DFT results

## NiPt2Fe (P4/mmm), under 3 GPa
DFT-PBEsol results
net magnetic moment: 1.2 μB per atom

## LiNaCs4Sb2Cl12 (I4/mmm), under uniaxial strain of -1% in the [001] direction
DFT-PBEsol results
mean transverse strain: 0.246 %

## ZnCdCl4 (I-4), -0.5% (100) biaxial strain
HSE06@PBE results
calculated band gap: 5.0 eV

## SiGe (P3m1)
hybrid DFT (HSE06) results
calculated band gap: 0.9 eV
expt.: Si0.5Ge0.5 (alloy, amorphous): optical gap = 1.43 eV (film, hydrogenated a-Si,Ge:H, about 50 at.% Ge, magnetron sputtered, Tauc plot)

## InBNP (P3m1)
PBE+D3 results
remark: doubtful
elastic constant C44: 51.47 GPa
Poisson's ratio (Hill average): 0.255
longitudinal speed of sound in a polycrystal: 6.749 km/s
transverse speed of sound in a polycrystal: 3.870 km/s
elastic Debye temperature: 531.6 K

## ZrGeO4 (P-421m)
DFT-PBE results
formation energy: -2.4 eV per atom

## Ga3Al3PAs5 (P3m1), on the lattice of In3Al3PAs5
hybrid DFT (HSE06) results
calculated smallest direct gap: 1.316 eV

## Sn2Ge5Pb (P3m1)
DFT (LDA) results
calculated band gap: 0.0 eV

## SnZnSc2O6 (P-6m2)
PBEsol0 results
calculated smallest direct gap: 2.506 eV

## TiAl2SrO6 (I-42m)
DFT (r2SCAN) results
density: 4.794 g/cm³
mean distance to the nearest neighbour: 1.956 Å
lattice constant a: 5.204 Å
lattice constant c: 7.301 Å
mean distance from the Ti site to its 4 nearest neighbours: 1.988 Å

## AlSc5N6 (C2/m)
DFT-PBE results
remark: doubtful: the gap is so narrow that the bands may be crossed or inverted
calculated band gap: 0.1 eV

## CoYSrO4 (Cmmm), ordered, space group Amm2, 67% unlike pairs
DFT-PBEsol results
net magnetic moment: 0.0 μB per atom